cubic Fe3Ni(321) surface [Pm-3n, cubic]
functional: r2SCAN meta-GGA
work function Φ: 4.16 eV

trigonal Fe8Co3Ni(0001) surface [P-3m1, trigonal]
functional: r2SCAN meta-GGA
work function Φ: 4.00 eV

rhombohedral Ti3N(11-23) surface [R-3c, rhombohedral]
functional: r2SCAN meta-GGA
work function Φ: 4.04 eV

monoclinic TiMoC2(121) surface [P2_1/c, monoclinic]
functional: r2SCAN meta-GGA
work function Φ: 3.90 eV

tetragonal TaSi2(211) surface [I4/mmm, tetragonal]
functional: DFT (PBEsol)
work function Φ: 4.48 eV
experimental value: TaSi2 (P6222): work function = 4.71 eV (298 K)

Ir3Ge2Te [P21/m], (100) surface
functional: r2SCAN+rVV10
work function Φ: 4.22 eV

tetragonal MnNi4Be3(104) surface [P4/mmm, tetragonal]
functional: r2SCAN meta-GGA
work function Φ: 5.06 eV

Mo3C2 [C2/m], (131) surface
functional: DFT-LDA
work function Φ: 4.62 eV

trigonal ErMg2SeS2(10-13) surface [P-3m1, trigonal]
functional: r2SCAN meta-GGA
work function Φ: 3.10 eV

trigonal Ni2Ga2Al(01-11) surface [P-3m1, trigonal], no spin
functional: r2SCAN meta-GGA
work function Φ: 4.50 eV

Ru2FeSi [Fm-3m], (331) surface
functional: r2SCAN meta-GGA
work function Φ: 4.55 eV

MnFeAs2 [C2/m], (201) surface
functional: r2SCAN meta-GGA
work function Φ: 4.80 eV

hexagonal Ni3GaTe2(10-14) surface [P6_3/mmc, hexagonal], no spin
functional: r2SCAN+rVV10
work function Φ: 4.60 eV

cubic Ra3SnO(110) surface [Pm-3m, cubic]
functional: r2SCAN+rVV10
work function Φ: 1.78 eV

orthorhombic TaV2P(112) surface [Cmcm, orthorhombic]
functional: r2SCAN meta-GGA
work function Φ: 4.30 eV

hexagonal BaBeSi(10-10) surface [P6_3/mmc, hexagonal]
functional: r2SCAN meta-GGA
work function Φ: 3.22 eV

orthorhombic Ni2Si(013) surface, no spin
functional: r2SCAN meta-GGA
work function Φ: 5.10 eV
experimental value: Ni2Si (Pnma): work function = 4.94 eV

hexagonal YZnSi(10-12) surface [P6_3/mmc, hexagonal]
functional: r2SCAN meta-GGA
work function Φ: 3.89 eV

monoclinic RuSb2S(010) surface [P2_1/c, monoclinic]
functional: r2SCAN meta-GGA
work function Φ: 4.49 eV

tetragonal FeAl2Si(111) surface [P4_2/mnm, tetragonal]
functional: r2SCAN meta-GGA
work function Φ: 4.33 eV

cubic LiNi4Be3(211) surface [Im-3m, cubic], no spin
functional: r2SCAN meta-GGA
work function Φ: 4.01 eV

trigonal Ca4Zn2Te3(01-13) surface [P-3m1, trigonal]
functional: r2SCAN+rVV10
work function Φ: 3.56 eV

TaNiPt2 [I4/mmm], (001) surface, no spin
functional: r2SCAN meta-GGA
work function Φ: 4.62 eV

MoZn2 [P63/mmc], (10-12) surface
functional: DFT (PBEsol)
work function Φ: 4.36 eV

monoclinic MoTc4Si3(001) surface [C2/m, monoclinic]
functional: r2SCAN meta-GGA
work function Φ: 4.29 eV

orthorhombic K6AlAs2(010) surface [Ibam, orthorhombic]
functional: r2SCAN meta-GGA
work function Φ: 2.27 eV

Sc3GeSe2 [Immm], (001) surface
functional: r2SCAN meta-GGA
work function Φ: 2.94 eV

MnP-type PtSi(011) surface
functional: r2SCAN meta-GGA
work function Φ: 4.97 eV
experimental value: PtSi (Pnma): work function = 4.97 eV

orthorhombic ScTc2SiC(131) surface [Cmcm, orthorhombic]
functional: r2SCAN meta-GGA
work function Φ: 4.34 eV

tetragonal WMo2Tc3Al(107) surface [P4/nmm, tetragonal]
functional: r2SCAN meta-GGA
work function Φ: 4.73 eV

cubic SrMoO3(211) surface [Pm-3m, cubic]
functional: r2SCAN meta-GGA
work function Φ: 3.69 eV

rhombohedral Y4NiRh2Pd(12-38) surface [R-3m, rhombohedral], no spin
functional: DFT (PBEsol)
work function Φ: 3.17 eV